Computed values

With r2SCAN+rVV10, we obtain for a C atom (in C2H6Ga; bonded to 3 H and Ga; one of 2 alike) of reacted GaMe3 (split into C2H6Ga (on C) and CH3 (on Si)) on bare (11-20) face of 4H-SiC (areal coverage of 0.93 per square nanometer) (remark: other products may be lower) a shortest C-H bond distance of 1.09 Å, a longest C–H bond length of 1.10 Å, a d(C–Ga) of 1.97 Å and a z − z(top heavy atom of the adsorbate-free surface) of 2.4 Å.
With r2SCAN+rVV10, we obtain for a C atom (in C4H10O2P; bonded to 2 H, C and P) of reacted BuPO3H2 (split into C4H10O2P (on W) and OH (on W)) on bare W(110) slab (areal coverage of 0.67 per square nanometer) (remark: other products may be lower) a shortest C-H bond distance of 1.09 Å, a longest C–H bond length of 1.10 Å, an internuclear distance of the carbon-carbon bond of 1.53 Å, a d(C–P) of 1.82 Å and a z − z(top heavy atom of the adsorbate-free surface) of 3.8 Å.
With r2SCAN+rVV10, we obtain for a C atom (in C8H12Pt; bonded to 3 H and Pt; C-Pt 2.00 Å) of reacted Pt(MeCp)Me3 (split into C9H15Pt (on N and Si) and H (on N)) on pristine (0001) facet of β-phase Si3N4 (areal coverage of 0.67 per square nanometer) (remark: the surface is metastable, as it has a lower form; other products may be lower) a shortest C-H bond distance of 1.09 Å, a longest C–H bond length of 1.13 Å and a z − z(top heavy atom of the adsorbate-free surface) of 2.0 Å.
Calculations on a C atom (in C2H5O; bonded to 3 H and C) of the adsorbed product of the step OH* + EtOH → OEt* + H2O on hydroxylated w-ZnO(0001) with a bridging OH coverage of 5.6 nm⁻² (areal coverage of 0.92 per square nanometer) with r2SCAN+rVV10 (remark: the slab has an unscreened polarization field; the product may have lower forms) yield a shortest C-H bond distance of 1.09 Å, a longest C–H bond length of 1.10 Å, an internuclear distance of the carbon-carbon bond of 1.52 Å and a z − z(top heavy atom of the adsorbate-free surface) of 2.0 Å.